First-principles data

Pd2Au [I4/mmm]
functional: r²SCAN with the RPA's correction
mean formation energy of a set of vacancies (RPA-corrected): 1.50 eV

ErPt5Si [P4/mmm]
functional: r²SCAN with the RPA's correction
mean formation energy of a set of vacancies (RPA-corrected): 1.71 eV

LiPt3 [Pm-3m, cubic]
functional: r²SCAN with the RPA's correction
mean formation energy of a set of vacancies (RPA-corrected): 1.56 eV

YFeSi3 [I4mm, tetragonal]
functional: r²SCAN with the RPA's correction
mean formation energy of a set of vacancies (RPA-corrected): 1.66 eV

LiPd2Tl [I4/mmm, tetragonal]
functional: r²SCAN with the RPA's correction
mean formation energy of a set of vacancies (RPA-corrected): 1.21 eV

α-ThSi2-type LaSi2 [I41/amd]
functional: r²SCAN with the RPA's correction
mean formation energy of a set of vacancies (RPA-corrected): 0.75 eV

CaAu [Pm-3m, cubic]
functional: r²SCAN with the RPA's correction
mean formation energy of a set of vacancies (RPA-corrected): 0.93 eV

MgAg2Au [I4/mmm, tetragonal]
functional: r²SCAN with the RPA's correction
mean formation energy of a set of vacancies (RPA-corrected): 1.10 eV

TiAl3-type Pd3In [I4/mmm, tetragonal]
functional: r²SCAN with the RPA's correction
mean formation energy of a set of vacancies (RPA-corrected): 1.42 eV

BaPt5 [P6/mmm, hexagonal]
functional: r²SCAN with the RPA's correction
mean formation energy of a set of vacancies (RPA-corrected): 1.42 eV

Au2Zn [I4/mmm, tetragonal]
functional: r²SCAN with the RPA's correction
mean formation energy of a set of vacancies (RPA-corrected): 0.66 eV

Mn2RuSi [I-4m2]
functional: r²SCAN with the RPA's correction
mean formation energy of a set of vacancies (RPA-corrected): 1.53 eV

B2 LiAu
functional: r²SCAN with the RPA's correction
mean formation energy of a set of vacancies (RPA-corrected): 0.88 eV

L12 TiRh3
functional: r²SCAN with the RPA's correction
mean formation energy of a set of vacancies (RPA-corrected): 2.72 eV

AuCu3-type LaPd3
functional: r²SCAN with the RPA's correction
mean formation energy of a set of vacancies (RPA-corrected): 1.66 eV

Cu3Au-type Pt3Zn
functional: r²SCAN with the RPA's correction
mean formation energy of a set of vacancies (RPA-corrected): 1.59 eV

PtGe2 [Pnnm, orthorhombic]
functional: r²SCAN with the RPA's correction
mean formation energy of a set of vacancies (RPA-corrected): 2.00 eV

Ni3Ge2 [R-3m, rhombohedral]
functional: r²SCAN with the RPA's correction
mean formation energy of a set of vacancies (RPA-corrected): 1.14 eV

MoRu3 [P-6m2, hexagonal]
functional: r²SCAN with the RPA's correction
mean formation energy of a set of vacancies (RPA-corrected): 2.80 eV

Ti2NiSi2 [C2/m, monoclinic]
functional: r²SCAN with the RPA's correction
mean formation energy of a set of vacancies (RPA-corrected): 1.72 eV

FeB-type TiSi [Pnma, orthorhombic]
functional: r²SCAN+rVV10 with the RPA's correction
mean formation energy of a set of vacancies (RPA-corrected): 2.19 eV

Ti2GeSi [P21/m, monoclinic]
functional: r²SCAN with the RPA's correction
mean formation energy of a set of vacancies (RPA-corrected): 1.87 eV

B2 ScAg [Pm-3m, cubic]
functional: r²SCAN with the RPA's correction
mean formation energy of a set of vacancies (RPA-corrected): 1.62 eV

B2 PdAl [Pm-3m, cubic]
functional: r²SCAN with the RPA's correction
mean formation energy of a set of vacancies (RPA-corrected): 0.84 eV

AuZn [P63/mmc, hexagonal]
functional: r²SCAN with the RPA's correction
mean formation energy of a set of vacancies (RPA-corrected): 0.88 eV